Calculated properties

formula  symmetry  system  functional  remark  result
Na2Mg2SbAs  Pmma  (110) surface, 9.0 Å film  PBEsol  -  electron affinity 3.2 eV
ThCo2Sn2  P4/nmm  -  SevenNet-l3i5 (machine-learned potential)  -  lowest optical phonon at the zone centre (negative if imaginary) -44.76 cm⁻¹
WS2  -  As substituting for S (AsS) in a sheet, substitution level 1/24  PBEsol  -  work function 5.7 eV
TaW2MoN4  P-3m1  vanadium substituting for Ta, substitution level 1/4  rVV10  doubtful: it includes the strain energy of another functional's geometry  substitution energy -0.4 eV